Calculated properties

DFT (r2SCAN) predicts that HfNb11In2Sb2 (Fmm2, #42) has a volume of 18.8 Å^3/atom. DFT (r2SCAN) predicts that RbCrN2 (Fd-3m, #227) has a ρ of 4.13 g cm⁻³, a formation energy with respect to competing phases of -57 meV/atom, a cohesion energy of 4.02 eV/atom and a density of states at the Fermi energy of 0.30 per eV per atom. vdW-DF-cx gives Mo3N2 (Fddd) an E_f of -0.48 eV/atom. DFT (r2SCAN) predicts that Ba2BiHgO6 (Fm-3m) has a volume of 15.7 Å^3/atom. DFT (r2SCAN) gives the (100) surface of BaPd2O3 (I41/amd) (remark: may be polar) a specific surface energy of 1.19 J m-2. r²SCAN, quasi-harmonic to first order predicts that BaMg2Si2O7 (Pnma, #62) has a mean linear thermal expansion coefficient at 300 K from r2SCAN of 19.7 ×10⁻⁶ K⁻¹, a mode-averaged Grüneisen parameter at 300 K calculated with the r²SCAN functional of 1.22, an isochoric temperature derivative of pressure at 300 K from r2SCAN of 2.59 MPa/K, a r2SCAN lattice thermal expansion coefficient (1/a)(da/dT) at 300 K of 5.5 ×10⁻⁶ K⁻¹, a coefficient of thermal expansion αb in the b direction at 300 K calculated with r2SCAN of 4.4 ×10⁻⁶ K⁻¹ and a coefficient of linear thermal expansion parallel to c at 300 K from DFT with the r2SCAN functional of 49.3 ×10⁻⁶ K⁻¹. DFT (r2SCAN) predicts that V6IrSi (Pm-3, #200) has a volume of 13.1 Å^3/atom. DFT (PBEsol) gives Ti3Ni2Al (Fd-3m, #227) a shear modulus of 29 GPa and a Young's modulus of elasticity of 81 GPa. DFT (r2SCAN) gives a (110) slab of Cu2CdTiSe4 (Pmn21, #31) a specific surface energy of 0.26 J m-2. DFT (r2SCAN) predicts that AgCd3 (P63/mmc, #194) has a total magnetic moment per atom of 0.00 Bohr magnetons per atom. DFT (r2SCAN) gives Mg4Cd2SeS5 (P3m1, #156) an E_f of -1.35 eV/atom. r²SCAN+U gives Ca2W3O8 (Cm, #8) a shear modulus of 61 GPa and a Young's modulus of elasticity of 161 GPa. AMSET without the carriers' screening of phonons (r²SCAN's bands fitted to HSE06's, with spin-orbit coupling) gives In4S3 (Pnnm) (temperature: 600, bands: hse06, carriers: holes, doping: 19) a hole mobility at 600 K (AMSET) of 14 cm²/(V s), a hole mobility μh at 600 K along the second-highest-mobility axis (AMSET) of 12 cm²/(V s), a fraction of hole scattering due to polar phonons in the pure crystal at 600 K of 94 %, an inverse hole lifetime due to polar phonons in the impurity-free crystal at 600 K of 231.0 per ps, a hole mobility at p = 10¹⁹ cm⁻³ and 600 K (AMSET) of 13 cm²/(V s) and an AMSET electrical conductivity at 600 K for a hole concentration of 10¹⁹ cm⁻³ of 20 S/cm. r²SCAN+rVV10, without spin-orbit coupling predicts that CdPtTe2Cl2 (P-3m1, #164) has an electron band mass of 0.62 m_0. DFT (PBEsol) predicts that a (331) slab of LiTiZn2 (Fm-3m, #225) has a specific surface energy of 1.60 J m-2. Boltzmann equation in the hybrid HSE06 gives B3 BeTe (temperature: 300) an average κL at 300 K (HSE06, BTE) of 87.16 W/m-K, a smallest principal value of the HSE06 BTE lattice thermal conductivity tensor at 300 K of 87.16 W/m-K, a κph anisotropy ratio (max/min, 300 K, HSE06-BTE) of 1.00, a mean ratio of phonon linewidth to phonon frequency at 300 K from the Boltzmann equation with HSE06 force constants of 0.18 % and a fractional contribution of the wave-like channel to κph at T = 300 K (BTE, HSE06 force constants) of 0.24 %. DFT (r2SCAN) gives Pb4Lu2O7 (Iba2) a shear modulus of 15 GPa and a Young's modulus of elasticity of 38 GPa. DFT (r2SCAN) predicts that ZrNbN2 (I41/amd, #141) has a volume of 11.4 Å^3/atom. Boltzmann equation in r²SCAN gives Cd2GeSiP4 (I-4) a wave-like tunneling fraction of the lattice thermal conductivity at 300 K from the Boltzmann transport equation with r2SCAN of 0.43 %, a κph anisotropy (most conductive over least conductive direction) at T = 300 K in r2SCAN of 1.1, a lattice thermal conductivity along the least conductive direction at 300 K (r2SCAN) of 12.36 W/m-K, a mean relative phonon linewidth at 300 K (r2SCAN) of 0.9 % and a direction-averaged lattice contribution to the thermal conductivity at 300 K from Boltzmann transport theory at the r2SCAN level of 13.00 W/m-K. DFT (r2SCAN) predicts that Hf2BeAs2 (P63/mmc, #194) has a volume of 16.7 Å^3/atom. hybrid DFT (HSE06) gives PbNb2O6 (C2/c, #15) a calculated band gap of 3.97 eV. MPB, on r²SCAN with the gap of HSE06 predicts that alpha-B has a minimum center-to-center spacing of two waveguides at a wavelength of 1550 nm of 1170 nm. G0W0@r²SCAN gives TaWC2 (P4/mmm, #123) an inelastic lifetime τ of 2 eV electrons in the G0W0 approximation of 6.1 fs, an inelastic mean free path (IMFP) of 2 eV electrons from G₀W₀ of 3.2 nm, an inelastic mean free path (IMFP) of 5 eV electrons from G₀W₀ of 2.2 nm, a hot-hole lifetime at 2 eV (G0W0) of 8.4 fs and an inelastic mean free path (IMFP) of 2 eV holes from G₀W₀ of 6.2 nm. DFT (r2SCAN) gives ordered In0.5Ga0.25Al0.25Se (P3m1, #156) an electronic contribution to the dielectric constant from r2SCAN of 6.37.